Calculated properties

ferroelectric o-phase (Pca21) Hf0.5Zr0.5O2 (001) layer between two grounded Ti-terminated TiN (111) contacts, 8 cation planes thick, ordered alloy, rock-salt TiN strained to fit the film, abrupt single-domain model, polarization counted from cubic fluorite, with V in place of all the outermost cations and 1/2 O added for each outermost cation at its top interface, polarized away from the top interface
functional: PBEsol on r2SCAN+rVV10 geometries
remark: not checked against measurements; some inner layers became distorted; sensitive to spin
internal electric field along the film normal (positive along the polarization): -8.3 MV/cm

normal Si-Si bond close to the Si(001)/SiO2 interface in model 2, 1.9 Å into the Si from interface 1, total charge 0, reaction: Si-Si + HF → Si-F + H-Si
functional: r2SCAN + harmonic transition-state theory
remark: one path at one site in one model; an end point may not be fully relaxed; the reactants have a lower arrangement; only H's modes are counted; no tunnelling; not checked against measurements
factor by which the forward reaction is faster with hydrogen than with deuterium at 125 °C: 3.9
factor by which the forward reaction is faster with hydrogen than with deuterium at 400 °C: 2.4

gas-phase ion-pair formation e⁻ + ZnEt(NMe2) → ZnEt⁻ + NMe2⁺ (rearranged) + e⁻
functional: CCSD(T)//ωB97X-D3(BJ)
remark: not checked against measurements
reaction threshold energy from thermochemistry at 0 K: 8.04 eV

Ta2AlC [P63/mmc], Zr on Ta's site
functional: r2SCAN
remark: not checked against measurements
solution energy of Zr relative to bulk Zr and bulk Ta: -0.41 eV

amorphous oxide of In and Zn in the atomic ratio 2:1, Zn atom (bonded to 4 O; 3.94 Å from the defect) at an O vacancy with one H 3.8 Å away (charge -1; as H on metal; the missing O was bonded to 3 In and 1 Zn; the metals nearest to the vacant site are Zn at 1.8 Å, In at 1.8 Å, In at 2.2 Å, Zn at 2.9 Å and In at 3.2 Å)
functional: r2SCAN
remark: not checked against measurements; a learned potential made the glass; it may ionize in a larger cell; metals trap two of the electrons, and in HSE06 such forms are almost never as stable as charge +1; without the cell's charged background, about 0.2 eV higher per unit of positive charge; with the core hole its sign may differ
initial-state Zn 1s core-level shift (CLS) from the mean Zn binding energy in the defect-free film: 0.40 eV
ΔEB(Zn 1s, initial state) with respect to the same site in the defect-free cell: 0.07 eV

P21/c Hf0.5Zr0.5O2 with 6.25% of the cations replaced by La and 6.25% by Ta, epitaxially strained to the (001) plane of the polar phase at 0% biaxial strain, in its own lowest-energy orientation, single Hf14Zr14La2Ta2O64 SQS
functional: PBEsol
remark: not checked against measurements
film energy relative to the polar orthorhombic phase (Pca2_1) film: -31.4 meV per formula unit

zincblende BN, Co substitutional on B (Co_B), charge +1, spin 1/2, about Cs symmetry, nucleus: B with 4 N at 1.55 to 1.56 Å, 2.65 Å from the atom with the most spin, mean of 2 alike
functional: HSE06
e²qQ/h for ¹¹B: 0.40 MHz
η: 0.47
spin-up minus spin-down electron count in the atom's Voronoi cell: 0.007 electrons
integrated s spin density inside the atomic PAW sphere: 0.001 electrons
PAW-sphere p spin population of the atom: 0.004 electrons

the reaction SiH3CH3* → CH3* + SiH3* on Si-terminated PtSi(011) (axes b < a < c) precovered with 4.4 PF3 per nm², 1.58 nm² cell
functional: harmonic transition-state theory on r2SCAN+rVV10//rev-vdW-DF2
remark: the same calculation in rev-vdW-DF2 missed its lab check on clean surfaces' barriers; the layer rearranges into a lower form than its reference; counts from the reactant's rearranged layer; the search may have missed a lower arrangement of the layer
decadic logarithm of the forward rate coefficient in s⁻¹ at 200 °C: -0.9
decadic logarithm of the forward rate coefficient in s⁻¹ at 300 °C: 1.0
decadic logarithm of the forward rate coefficient in s⁻¹ at 400 °C: 2.4

single adsorbed tungsten atom on (0001)-oriented titanium strained 3% in biaxial tension
functional: transition-state theory on PBEsol
remark: not checked against measurements; functionals disagree on its spin; the prefactor is assumed, and may be tenfold off
site-to-site jump frequency per path along the easiest direction at 25 °C: 1.2e+10 s⁻¹
site-to-site jump frequency per path along the easiest direction at 100 °C: 5.2e+10 s⁻¹
site-to-site jump frequency per path along the easiest direction at 250 °C: 3.1e+11 s⁻¹

free-standing (001) slab of monoclinic (P21/c) ZrO2 with 6 cation layers, p(2×1), clean surfaces, 2 substitutional In at Zr sites with 1 O vacancy per 54 Å² cell, dopants in the surface cation layer
functional: one-shot HSE06 on r2SCAN+rVV10 orbitals and geometries
remark: not checked against measurements; the k-mesh can miss a band edge
ionisation energy at the face closer to the dopants: 8.28 eV
energy from the valence band maximum to the vacuum level at the far face: 8.82 eV
depth of the conduction band minimum below the vacuum level of the face near the dopants: 3.91 eV
EEA at the face opposite the dopant side: 4.46 eV
calculated band gap (counting any surface states): 4.36 eV

monoclinic ZrO2, H–Mg defect pair (H_i–Mg_Zr), charge 0, spin 1/2, about C1 symmetry, nucleus: Zr with 7 O at 2.08 to 2.19 Å, 2.08 Å from the atom with the most spin
functional: DD-PBE0 on HSE06 geometries
remark: this charge is never the stable one
e²qQ/h (⁹¹Zr): -36.8 MHz
spin-up minus spin-down electron count in the atom's Voronoi cell: -0.019 electrons

monoclinic HfO2 [P21/c], C on O's site next to Si on Hf's site, on the O site with 4 Hf neighbours at a mean 2.20 Å, net spin 1 μB at charge +1 and 0 μB at charge 0
functional: DD-r2SCAN
remark: it has rearranged away from the named sites; one charge is never the lowest (negative U); the host also self-traps holes; such values missed their lab check
vertical luminescence energy for valence-band hole capture, initial defect charge 0: 2.86 eV
vertical optical ionization energy, hole to the valence band, initial charge state +1: 5.32 eV

β-phase Si3N4 (0001) surface with areal densities of 6.0 NH2/nm² and 6.0 NH/nm², band of the symmetric N-H stretch of weakly hydrogen-bonded NH2 bonded to Si (7 modes per cell) at the reacting site before the step N-H* + HfI4 → N-HfI3* + HI, 1.5 nm² surface cell
functional: rev-vdW-DF2
remark: such values missed their lab check in r2SCAN+rVV10
harmonic freq. (intensity-weighted avg.): 3392 1/cm

the reaction Hf(NH3)Cp2Cl2* → Hf(NH2)Cp2Cl2* + H* on Hf/N-terminated HfN(100)
functional: optB88-vdW//rev-vdW-DF2
remark: this method puts whole depositions too far uphill; an adsorbate's ring lies on the surface, and has nearly left its metal
reaction energy at infinite separation of the adsorbed species: -2.33 eV

a-InGaZnO (In:Ga:Zn = 1:1:2), Ga atom (bonded to 4 O; 3.51 Å from the defect) at an O vacancy (charge 0; the missing O was bonded to 2 Ga and 1 Zn; nearest metals Zn at 1.5 Å, Ga at 1.8 Å, Ga at 2.1 Å, Zn at 3.1 Å and Zn at 3.3 Å)
functional: HSE06 on r2SCAN geometries
remark: such values missed their lab check; a learned potential made the glass; includes a lasting rearrangement of the glass
nuclear quadrupole coupling constant C_Q of ⁷¹Ga: -22.5 MHz

Si0.5Ge0.5(100) (2×1) reconstruction with one F on each atom of the dimers, etch step F2(g) → F (on a further Ge) + F (on the site's own Ge), with none of the surface's bonds parted, though Si-Ge is stretched to 2.9 Å (the first reaction of F2 near the Ge-Si dimer bond of (*Ge)2(*SiF)GeF), 1.22 nm² supercell
functional: r2SCAN+rVV10
remark: not checked against measurements; a structure isn't fully relaxed; its electronic state is in doubt; one random arrangement of the alloy
reaction energy referenced to the separated reactants: -4.27 eV

beta-Ga2O3 [C2/m], Ca on Ga's site next to Li on Ga's site, charge -1, on the Ga site with 4 O at 1.84 to 1.87 Å and the Ga site with 6 O at 1.94 to 2.07 Å
functional: r2SCAN
QTAIM charge of a single O atom 1.4 Å away from the defect centre: -0.73 e
QTAIM charge of a single O atom 1.8 Å away from the defect centre: -1.34 e
QTAIM charge of a single O atom 2.4 Å away from the defect centre: -0.73 e
QTAIM charge of a single Ga atom 2.6 Å away from the defect centre: 1.88 e
mean Bader charge on 2 O atoms at 2.7 Å from the defect centre: -1.33 e
QTAIM charge of a single O atom 2.9 Å away from the defect centre: -1.33 e

a-InGaZnO (In:Ga:Zn = 2:1:3), In atom (bonded to 6 O; 3.57 Å from the defect) at interstitial H (charge +1; as a hydroxyl; nearest metals In at 2.5 Å, In at 2.6 Å, Ga at 2.6 Å, Zn at 2.7 Å and In at 2.7 Å)
functional: LAK on r2SCAN geometries
remark: such values missed their lab check, which had only other elements; a learned potential made the glass
¹¹⁵In NQCC (C_Q): 228 MHz

unmodified RuAl (110) surface, ordered monolayer of the alkyne C8H6 (R-C≡CH → RCC* + ½ H2, R = phenyl), molecular coverage 3.19 nm⁻², 2 per periodic cell
functional: BEEF-vdW on rev-vdW-DF2 geometries
remark: this kind of calculation missed its lab check; r2SCAN+rVV10's magnetism here may be an artefact; such changes were mostly too negative
change in work function after coating (Δφ): -0.94 eV

a-HfF4, ligand transfer F* + In(CH3)3 → CH3* + InF(CH3)2, which hands CH3 to a top Hf atom (originally bonded to 6 F), 1.39 nm² supercell
functional: ωB97M-V//r2SCAN+rVV10
remark: r2SCAN+rVV10 missed its lab check on barriers; no saddle was found; one site of one small amorphous model; the barrier from the intact adsorbed state is unknown
largest cumulative energy rise from any state to a later one on the reaction and desorption pathway: 2.31 eV

OSG network (SiCOH) of composition Si32C16O48H32 whose bridging units are 25% CH2, reaction Si-C + CH3OH → Si-OCH3 + H-C of one molecule with one Si-C bond, product configuration for scission of one 1.86 Å bond selected as typical, originally with 2 O and 2 C on the attacked Si and 2 H and 2 Si on the outgoing C, whose other bonds lay at 108°, 110° and 118° to it
functional: r2SCAN+rVV10
remark: the glass is a bond-switching model
distance between the attacked Si and the leaving C: 3.59 Å
internuclear distance r between the attacked silicon and the oxygen of the attacking molecule: 1.64 Å
separation of the migrating hydrogen from the molecule-derived oxygen: 2.37 Å
interatomic distance between the departing C and the migrating H: 1.09 Å

bare Ru(0001), band of the bend of CH bonded to two C and Ru (the 6th highest in wavenumber of 6 such; 3 modes per cell) at the reacting site before the step C5H5* → C5H4* + H* (earlier: Cp is adsorbed alone), 1.0 nm² cell
functional: r2SCAN+rVV10
remark: such values missed their lab check in r2SCAN+rVV10
harmonic vibrational frequency of the band's lowest mode: 739 1/cm
highest harmonic normal-mode frequency within the band: 766 1/cm

a single Al adatom on monolayer WSe2
functional: r2SCAN+rVV10
shortest distance to an Se atom at the transition state of the lowest-barrier hop: 2.74 Å
saddle-point height over the outermost atom of the clean surface, lowest-energy hopping path: 2.19 Å
Bader partial charge at the lowest-barrier hop's transition state: 0.62 e
absolute Hirshfeld spin moment of the adatom at the saddle point of the easiest hop: 0.29 μ_B

4H-SiC [P63mc], N–Cl defect pair (N_C–Cl_C), 4H polytype, charge -1, spin 1/2, on the hexagonal site of C and the hexagonal site of C, about C1 symmetry, nucleus: Si with 3 C at 1.83 to 1.84 Å and 1 Cl at 2.43 Å, with the most spin
functional: PBEsol on HSE06 geometries
spin-up minus spin-down electron count in the atom's Voronoi cell: 0.246 electrons

intergranular diffusion of Mo along the Σ5 (310)[001] symmetrical tilt boundary in fcc Rh
functional: r2SCAN
remark: this method missed its lab check
barrier to molybdenum migration by an interstitial or interstitialcy mechanism along [001]: 0.42 eV
barrier to molybdenum migration by an interstitial or interstitialcy mechanism along [1-30]: 0.64 eV

non-polar orthorhombic (Pbcn) HfO2 with Al on 9.38% of the cation sites and P on 9.38% of the cation sites, stress-free, one quasi-random Hf26Al3P3O64 cell
functional: HSE06 on r2SCAN+rVV10 geometries
remark: not checked against measurements
relative energy (monoclinic phase = 0): 124.4 meV per formula unit

SiH(CH3)3(a) → Si(CH3)3(a) + H(a) on Ir(111) precovered with 1.9 hexafluoroacetylacetonato ligands/nm², 1.61 nm² cell, hfac: hexafluoroacetylacetonate
functional: RPBE//rev-vdW-DF2
remark: the clean surface's value is doubtful; the clean surface's cell may differ in width
difference in gas-referenced transition-state energy between the covered and clean surfaces (covered − clean): 1.45 eV

AlAs (aluminum arsenide) [F-43m], Si on Al's site at the As core of the 90° Shockley partial, Burgers vector 1/6⟨112⟩, line along ⟨110⟩, glide plane (111), core structure: glide set, with the double-period reconstruction, one defect per 16.1 Å of line
functional: r2SCAN
remark: this method missed its lab check in Si; only the best place tried, as it's hardly bound or is repelled; includes the potential of a charged line, which depends on the cell
binding energy to the dislocation in charge state +1 (positive = attractive): 0.02 eV

Pt-Al compound PtAl2 [Fm-3m], free-standing 0.94 nm diameter [100] nanowire, 24-atom Al16Pt8 repeat unit
functional: RPBE on rescaled r2SCAN geometries
remark: not checked against measurements
energy ΔE above the bulk crystalline phase (T = 0 K): 0.623 eV/atom
energy relative to bulk, normalised to the nominal surface area (T = 0 K): 1.34 J m⁻²

CoCl2 adsorbate on Si-terminated CoSi2(111) bearing 5.4 Co atoms nm⁻², supercell area of 1.12 nm²
functional: RPBE//rev-vdW-DF2
remark: the same calculation in rev-vdW-DF2 missed its lab check on clean surfaces
adsorption energy (negative values indicate binding): -2.85 eV
adsorption energy relative to that on the clean surface (positive = destabilized): -0.48 eV

Ge(110):H, one H on each top Ge atom, after substituting Br for 8.8 H per nm², 1.36 nm² supercell
functional: r2SCAN+rVV10
remark: a rebuilt layer, which a real surface needn't reach
Q_Bader (mean, before modification) of surface Ge that ends up bonded to 1 added Br: 0.23 e
mean QTAIM (Bader) atomic charge of surface Ge in the modified surface, 1 added Br attached: 0.41 e
initial mean bond distance to back-bonded Ge neighbors, intact bonds, for surface Ge that takes up 1 added Br: 2.436 Å
dbb(Ge–Ge), mean over intact back bonds, after modification, surface Ge bonded to 1 added Br: 2.442 Å

SiO2 on Si0.75Ge0.25(001) strained to Si, Si dangling bond (backed by two Si and one Ge, a centre of the Pb family) with P in place of the Si near the interface, 0.9 Å into the Si0.75Ge0.25 from interface 1
functional: HSE06
remark: one site in one model; not checked against measurements
passivation reaction energy (negative if exothermic) exchanging atoms with black P and Si (Fermi level at mid-gap of Si0.75Ge0.25): -1.59 eV